A Sn atom occupying a Ga lattice site (site 3 of 4) in CdGa5Al5O16 [Cm] (1 of 5 replaced) was studied in hybrid DFT (HSE06), where its calculated widest band gap in the vicinity of the Fermi level equals 3.208 eV and its calculated occupied-unoccupied gap equals 0.000 eV. Co3Pt4Cu [P4/mmm] was studied in MACE-MPA-0 (machine-learned potential), where its E_f equals -0.11 eV atom⁻¹. Within DFT (r2SCAN), Ba2Au3Cu [Fmmm] is found to have an average DOS within approximately ±0.4 eV of the Fermi level of 0.392 states/eV per atom. Within DFT (PBEsol), Li2Pb2S3 [C2/m] is found to have an orientationally averaged effective hole mass (harmonic average) of 0.617 m_e, a G_VRH of 18.60 GPa, a VRH Young's modulus of 45.96 GPa, a frequency of the highest optical mode at Γ in the computed cell of 404.6 cm-1, a VRH Poisson's ratio of 0.236 and a longitudinal acoustic velocity (polycrystalline average) of 3.095 km s⁻¹. Within r²SCAN+SOC, an Au atom occupying a Pd lattice site in B2 ScPd (1 of 16 replaced) is found to have an energy of substitution of 0.04 eV. The (11-20) surface of In2Ga2AsSb3 [P3m1] (t_film = 4.4 Å) was studied in DFT (r2SCAN), where its E_vac − E_CBM equals 3.68 eV. A Ga atom occupying a Zn lattice site in BaZnSn [P6_3/mmc] (1 of 8 replaced) was studied in TM, where its average DOS within approximately ±0.4 eV of the Fermi level equals 0.438 states/eV per atom. Within DFT (PBEsol), a (10-10)-oriented film of MgLaCu2 (slab thickness of about 8 Å) is found to have a work function of 3.11 eV. Within DFT (r2SCAN), a Na atom occupying a Nb lattice site (site 1 of 2) in monoclinic Nb6C5 [C2/m] (1 of 18 replaced) is found to have an energy of substitution of 3.45 eV. Zn2SnGeO6 [R3] was studied in DD-RSH-CAM, where its calculated band gap equals 4.47 eV. Within DFT (r2SCAN), a neutral Ni vacancy (site 4 of 7) in CoPdNi14 [Amm2] (48-atom cell, from the pure elements) is found to have a formation enthalpy of 1.36 eV. Within hybrid DFT (HSE06), the (10-10) surface of Y6MnAs2 [P-62m] (t_film = 6.7 Å) is found to have a magnetization M of 0.24 Bohr magnetons per atom. Ta substituting for Hf in 1T-HfTe2 [P-3m1] (1 in 9) was studied in r²SCAN+rVV10, where its average DOS within approximately ±0.4 eV of the Fermi level equals 0.283 states/eV per atom. Within DFT (r2SCAN), the (100) surface of LaCu2GaGe [P4/nmm] (t_film = 8.4 Å) is found to have a surface energy γ of 1.38 J/m2. Sn substituting for Al (7-fold site) in SrCu2Al3 [Cmcm] (1 in 12) was studied in DFT (PBEsol), where its energy of substitution equals 0.14 eV. A neutral missing As atom (site 4 of 6) in In6GaNAs6 [P1] (pure-element reservoirs, 42-atom supercell) was studied in MACE-MPA-0+D3(BJ) (machine-learned potential), where its formation enthalpy equals 1.29 eV.